First-principles data

Crystal & Space group & Case & Theory & Result & experiment \\
\hline
Ir₃Hf₅B & No. 193 & - & DFT-PBEsol & crystallographic density D_x 16.18 g cm⁻³; electronic density of states at the Fermi level N(E_F) 0.95 per eV per atom & - \\
RhPdO₄ & No. 10 & - & DFT-r2SCAN & crystallographic density D_x 7.27 g cm⁻³; decomposition energy ΔE_d (compound minus competing phases) 13 meV per atom; cohesion energy 4.17 eV atom⁻¹; electronic density of states at the Fermi level N(E_F) 0.26 per eV per atom & - \\
Cr₅FeCa₆O₂₄ & No. 119 & - & r2SCAN+U & crystallographic density D_x 3.19 g cm⁻³; decomposition energy ΔE_d (compound minus competing phases) 37 meV per atom & - \\
Ga₂Os₄Hf₃ & No. 139 & - & DFT-r2SCAN & crystallographic density D_x 16.46 g cm⁻³; decomposition energy ΔE_d (compound minus competing phases) -1 meV per atom; cohesion energy 6.96 eV atom⁻¹; electronic density of states at the Fermi level N(E_F) 0.05 per eV per atom & - \\
AlMgLiP₂ & No. 33 & - & DFT-r2SCAN & crystallographic density D_x 2.12 g cm⁻³; decomposition energy ΔE_d (compound minus competing phases) 100 meV per atom; cohesion energy 3.47 eV atom⁻¹ & - \\
Sr₂Na₃SbO₆ & No. 70 & - & DFT-r2SCAN & crystallographic density D_x 4.64 g cm⁻³; decomposition energy ΔE_d (compound minus competing phases) 8 meV per atom; cohesion energy 4.41 eV atom⁻¹ & - \\
PbGe₅₃ & No. 216 & - & r2SCANh & crystallographic density D_x 5.45 g cm⁻³; decomposition energy ΔE_d (compound minus competing phases) 17 meV per atom & - \\
AlGa₂Ir₂ & No. 71 & - & DFT-r2SCAN & crystallographic density D_x 13.06 g cm⁻³; cohesion energy 5.30 eV atom⁻¹; electronic density of states at the Fermi level N(E_F) 0.197 per eV per atom & - \\
WTi₂ & No. 164 & spin-paired calculation & DFT-r2SCAN & crystallographic density D_x 9.50 g cm⁻³; electronic density of states at the Fermi level N(E_F) 1.371 per eV per atom & - \\
Mo2Te3S & P-6m2 & - & r2SCAN+rVV10 & crystallographic density D_x 7.14 g cm⁻³; decomposition energy ΔE_d (compound minus competing phases) 63 meV per atom; cohesion energy 4.18 eV atom⁻¹; electronic density of states at the Fermi level N(E_F) 0.14 per eV per atom & - \\
SnIn₂Mg₃Te₈ & No. 81 & - & r2SCAN+rVV10 & crystallographic density D_x 4.84 g cm⁻³; cohesion energy 3.04 eV atom⁻¹ & - \\
ThBa₂Te₄ & No. 122 & - & r2SCAN+rVV10 & crystallographic density D_x 6.81 g cm⁻³; decomposition energy ΔE_d (compound minus competing phases) 28 meV per atom; cohesion energy 4.78 eV atom⁻¹ & - \\
Mo₁₄V₁₃AuO₇₇ & No. 146 & - & r2SCAN+rVV10 & crystallographic density D_x 3.95 g cm⁻³; decomposition energy ΔE_d (compound minus competing phases) 115 meV per atom; cohesion energy 5.63 eV atom⁻¹ & - \\
Ga₄W & No. 229 & - & DFT-r2SCAN & crystallographic density D_x 7.70 g cm⁻³; decomposition energy ΔE_d (compound minus competing phases) -91 meV per atom; cohesion energy 3.96 eV atom⁻¹; electronic density of states at the Fermi level N(E_F) 0.04 per eV per atom & - \\
ZnScPO & No. 166 & - & DFT-r2SCAN & crystallographic density D_x 4.46 g cm⁻³; decomposition energy ΔE_d (compound minus competing phases) 93 meV per atom; cohesion energy 4.84 eV atom⁻¹ & - \\
Cr₃Ta₃C & No. 227 & - & DFT-r2SCAN & crystallographic density D_x 12.58 g cm⁻³; decomposition energy ΔE_d (compound minus competing phases) 90 meV per atom; cohesion energy 6.17 eV atom⁻¹; electronic density of states at the Fermi level N(E_F) 0.14 per eV per atom & - \\
RhPt₇O₁₅Cl & No. 146 & - & B3LYP & crystallographic density D_x 11.45 g cm⁻³; decomposition energy ΔE_d (compound minus competing phases) 203 meV per atom & - \\
Ni₂Si₃P₃ & No. 148 & - & DFT-r2SCAN & crystallographic density D_x 4.03 g cm⁻³; decomposition energy ΔE_d (compound minus competing phases) 104 meV per atom; cohesion energy 4.44 eV atom⁻¹; electronic density of states at the Fermi level N(E_F) 0.12 per eV per atom & - \\
Mg₃Sc₄Si₂ & No. 10 & - & DFT-r2SCAN & crystallographic density D_x 2.68 g cm⁻³; decomposition energy ΔE_d (compound minus competing phases) 128 meV per atom; cohesion energy 3.76 eV atom⁻¹; electronic density of states at the Fermi level N(E_F) 0.49 per eV per atom & - \\
Ni₅Hf & No. 191 & - & DFT-r2SCAN & crystallographic density D_x 10.57 g cm⁻³; cohesion energy 5.20 eV atom⁻¹; electronic density of states at the Fermi level N(E_F) 0.784 per eV per atom & - \\
1T-NbSe₂ & - & - & rev-vdW-DF2 & crystallographic density D_x 6.43 g cm⁻³; decomposition energy ΔE_d (compound minus competing phases) 28 meV per atom; electronic density of states at the Fermi level N(E_F) 0.58 per eV per atom & NbSe2 (2H, P63/mmc): density = 6.3 g/cm³ \\
BiGa₂Sb & No. 122 & - & r2SCAN+rVV10 & crystallographic density D_x 6.52 g cm⁻³; decomposition energy ΔE_d (compound minus competing phases) 6 meV per atom; cohesion energy 2.95 eV atom⁻¹; electronic density of states at the Fermi level N(E_F) 0.00 per eV per atom & - \\
Ta₄GaInTe₄ & No. 12 & - & DFT-r2SCAN & crystallographic density D_x 8.89 g cm⁻³; decomposition energy ΔE_d (compound minus competing phases) 25 meV per atom; cohesion energy 4.99 eV atom⁻¹; electronic density of states at the Fermi level N(E_F) 0.23 per eV per atom & - \\
Sn₃Be₂Se₃S₃Cl₄ & No. 2 & - & DFT-r2SCAN & crystallographic density D_x 3.13 g cm⁻³; decomposition energy ΔE_d (compound minus competing phases) 25 meV per atom; cohesion energy 3.49 eV atom⁻¹ & - \\
CO₂ & No. 205 & - & r2SCAN+rVV10 & crystallographic density D_x 1.81 g cm⁻³; decomposition energy ΔE_d (compound minus competing phases) -217 meV per atom; cohesion energy 5.85 eV atom⁻¹ & density = 1530 kg/m³, or 1.53 g/cm³ (solid, 194 K) \\
LiVO(P2O7) & P21/c & - & DFT-r2SCAN & crystallographic density D_x 2.63 g cm⁻³; decomposition energy ΔE_d (compound minus competing phases) 40 meV per atom; cohesion energy 5.38 eV atom⁻¹ & - \\
Th₂K₂Se₅ & No. 36 & - & DFT-r2SCAN & crystallographic density D_x 5.10 g cm⁻³; decomposition energy ΔE_d (compound minus competing phases) 40 meV per atom; cohesion energy 4.80 eV atom⁻¹ & - \\
SnGeF4 & Aem2 & - & r2SCAN+rVV10 & crystallographic density D_x 4.60 g cm⁻³; decomposition energy ΔE_d (compound minus competing phases) 31 meV per atom; cohesion energy 4.18 eV atom⁻¹ & - \\
NiLi₂TeO₆ & No. 163 & - & r2SCAN+rVV10 & crystallographic density D_x 5.03 g cm⁻³; decomposition energy ΔE_d (compound minus competing phases) -36 meV per atom; cohesion energy 4.31 eV atom⁻¹ & - \\
Li7Cu(SO4)4·4H2O & P1 & - & DFT-r2SCAN & crystallographic density D_x 2.28 g cm⁻³; decomposition energy ΔE_d (compound minus competing phases) 16 meV per atom; cohesion energy 4.20 eV atom⁻¹ & - \\
La₂O₃ & No. 115 & - & DFT-r2SCAN & crystallographic density D_x 5.79 g cm⁻³; decomposition energy ΔE_d (compound minus competing phases) 159 meV per atom; cohesion energy 6.80 eV atom⁻¹ & La2O3 (P-3m1): cohesive energy = 7.052 eV per atom (heats of formation); La2O3 (hexagonal, P-3m1): density = 6.51 g/cm³ (X-ray) \\
RhIrTa2Te4 & P-1 & - & r2SCAN+rVV10 & crystallographic density D_x 10.00 g cm⁻³; cohesion energy 5.42 eV atom⁻¹; electronic density of states at the Fermi level N(E_F) 0.152 per eV per atom & - \\